First-principles data

Co–Ba pair (neutral atoms, isolated), lowest electronic state found, spin-unrestricted
functional: scalar-relativistic MP2
remark: less sure, as one determinant describes the pair poorly; unlike r2SCAN's
Nα − Nβ at R = 2 Å: 3